First-principles data

Mg4Pt2InGa (P-6m2, hexagonal) / DFT (r2SCAN) / Pt 5d contribution to N(EF) in states per eV per Pt atom: 0.15 / In 5s contribution to N(EF) in states per eV per In atom: 0.052 / In 5p contribution to N(EF) in states per eV per In atom: 0.59 / Ga 4s contribution to N(EF) in states per eV per Ga atom: 0.052 / Ga 4p contribution to N(EF) in states per eV per Ga atom: 0.58
BiPt2Te2 (P6_3/mmc, hexagonal) / r2SCAN+rVV10 / Bi 6s contribution to N(EF) in states per eV per Bi atom: 0.052 / Bi 6p contribution to N(EF) in states per eV per Bi atom: 0.20 / Pt 5d contribution to N(EF) in states per eV per Pt atom: 0.32 / Te 5s contribution to N(EF) in states per eV per Te atom: 0.022 / Te 5p contribution to N(EF) in states per eV per Te atom: 0.51
WMo6 (I4/mmm, tetragonal) / DFT (r2SCAN) / W 5d contribution to N(EF) in states per eV per W atom: 0.43 / Mo 4d contribution to N(EF) in states per eV per Mo atom: 0.50
ScNi4B (P6/mmm, hexagonal) / DFT (r2SCAN) / Sc 3d contribution to N(EF) in states per eV per Sc atom: 0.35 / Ni 3d contribution to N(EF) in states per eV per Ni atom: 0.37 / B 2p contribution to N(EF) in states per eV per B atom: 0.24
CaY2In2 (P4/mbm, tetragonal) / DFT (r2SCAN) / Ca 3d contribution to N(EF) in states per eV per Ca atom: 0.32 / Y 4d contribution to N(EF) in states per eV per Y atom: 0.80 / In 5s contribution to N(EF) in states per eV per In atom: 0.011 / In 5p contribution to N(EF) in states per eV per In atom: 0.31
CeCoPH (P4/nmm) / DFT (r2SCAN) / Ce 5d contribution to N(EF) in states per eV per Ce atom: 0.33 / Ce 4f contribution to N(EF) in states per eV per Ce atom: 2.16 / Co 3d contribution to N(EF) in states per eV per Co atom: 0.51 / P 3p contribution to N(EF) in states per eV per P atom: 0.27 / H 1s contribution to N(EF) in states per eV per H atom: 0.011
TaNbVMo (Imm2, orthorhombic) / DFT (r2SCAN) / Ta 5d contribution to N(EF) in states per eV per Ta atom: 0.66 / Nb 4d contribution to N(EF) in states per eV per Nb atom: 0.86 / V 3d contribution to N(EF) in states per eV per V atom: 1.26 / Mo 4d contribution to N(EF) in states per eV per Mo atom: 0.52
Mn2GaN (P6_3/mmc, hexagonal) / DFT (r2SCAN) / Mn 3d contribution to N(EF) in states per eV per Mn atom: 0.53 / Ga 4s contribution to N(EF) in states per eV per Ga atom: 0.095 / Ga 4p contribution to N(EF) in states per eV per Ga atom: 0.26 / N 2p contribution to N(EF) in states per eV per N atom: 0.18
HfZrCN (R3m, rhombohedral) / DFT (r2SCAN) / Hf 5d contribution to N(EF) in states per eV per Hf atom: 0.29 / Zr 4d contribution to N(EF) in states per eV per Zr atom: 0.40 / C 2p contribution to N(EF) in states per eV per C atom: 0.10 / N 2p contribution to N(EF) in states per eV per N atom: 0.12
Sc2Zr5Al (Amm2) / DFT (r2SCAN) / Sc 3d contribution to N(EF) in states per eV per Sc atom: 0.79 / Zr 4d contribution to N(EF) in states per eV per Zr atom: 1.00 / Al 3p contribution to N(EF) in states per eV per Al atom: 0.35
Sr3Ag2Au3 (Cmcm, orthorhombic) / DFT (r2SCAN) / Sr 4d contribution to N(EF) in states per eV per Sr atom: 0.33 / Ag 4d contribution to N(EF) in states per eV per Ag atom: 0.024 / Au 5d contribution to N(EF) in states per eV per Au atom: 0.032
SrRhGe2 (Cmcm, orthorhombic) / DFT (r2SCAN) / Sr 4d contribution to N(EF) in states per eV per Sr atom: 0.36 / Rh 4d contribution to N(EF) in states per eV per Rh atom: 0.48 / Ge 4s contribution to N(EF) in states per eV per Ge atom: 0.046 / Ge 4p contribution to N(EF) in states per eV per Ge atom: 0.39